DFT results

WNi (P4/mmm), (110)-oriented surface, 11.3 Å thick layer; DFT (PBEsol); density of states within about 0.2 eV of the Fermi level 0.918 states/eV per atom
PtTe (R-3m), (10-11) surface, 10.1 Å film; DFT (PBEsol); density of states within about 0.2 eV of the Fermi level 0.565 states/eV per atom
SnGe (F-43m); DFT (PBEsol) (remark: doubtful); density of states within about 0.2 eV of the Fermi level 0.066 states/eV per atom
Ta3MoCo2 (Fmm2); DFT (PBEsol); density of states within about 0.2 eV of the Fermi level 0.890 states/eV per atom